Calculated properties

[r²SCAN] Mo2N in I41/amd, tetragonal, dissolved Mn, chemical potentials bounded by the elemental phases or spontaneous vacancy formation, competing compounds not considered (remark: this method missed its lab check; the host's order may not be its lowest; the perfect host can distort, which makes this less sure; may not be converged with the cell's size; this route is in doubt): activation energy for Mo-vacancy-mediated diffusion at equilibrium under Mo-rich conditions, referenced to the most stable site = 2.87 eV, equilibrium Ea for Mo-vacancy-assisted diffusion from the ground-state site, N-rich = 2.85 eV
[r²SCAN] Mo2C in Pbcn, orthorhombic, dissolved W, chemical potentials bounded by the elemental phases or spontaneous vacancy formation, competing compounds not considered (remark: this method missed its lab check): activation energy for Mo-vacancy-mediated diffusion at equilibrium under Mo-rich conditions, referenced to the most stable site = 5.18 eV, equilibrium Ea for Mo-vacancy-assisted diffusion from the ground-state site, C-rich = 4.92 eV
[RPBE on r2SCAN geometries] MoSi2 in I4/mmm, tetragonal, dissolved Cu, chemical potentials bounded by the elemental phases or spontaneous vacancy formation, competing compounds not considered (remark: the same calculation in r2SCAN missed its lab check; may not be converged with the cell's size; this route is in doubt): activation energy for Mo-vacancy-mediated diffusion at equilibrium under Mo-rich conditions, referenced to the most stable site = 11.64 eV, equilibrium Ea for Si-vacancy-assisted diffusion from the ground-state site, Mo-rich = 2.36 eV, equilibrium Ea for Mo-vacancy-assisted diffusion from the ground-state site, Si-rich = 8.19 eV, activation energy for Si-vacancy-mediated diffusion at equilibrium under Si-rich conditions, referenced to the most stable site = 3.05 eV
[optB86b-vdW on r2SCAN geometries] MoN in Pnma, dissolved Al, rich limits set by the pure elements or spontaneous vacancies, ignoring other compounds (remark: the same calculation in r2SCAN missed its lab check; the perfect host can distort, which makes this less sure; this route is in doubt): activation energy for Mo-vacancy-mediated diffusion at equilibrium under Mo-rich conditions, referenced to the most stable site = 3.62 eV, equilibrium Ea for Mo-vacancy-assisted diffusion from the ground-state site, N-rich = 2.55 eV
[optB86b-vdW on r2SCAN geometries] MoC in P-6m2, hexagonal, dissolved Cu, chemical potentials bounded by the elemental phases or spontaneous vacancy formation, competing compounds not considered (remark: the same calculation in r2SCAN missed its lab check): activation energy for Mo-vacancy-mediated diffusion at equilibrium under Mo-rich conditions, referenced to the most stable site = 8.43 eV, equilibrium Ea for C-vacancy-assisted diffusion from the ground-state site, Mo-rich = 4.14 eV, equilibrium Ea for Mo-vacancy-assisted diffusion from the ground-state site, C-rich = 7.98 eV, activation energy for C-vacancy-mediated diffusion at equilibrium under C-rich conditions, referenced to the most stable site = 5.49 eV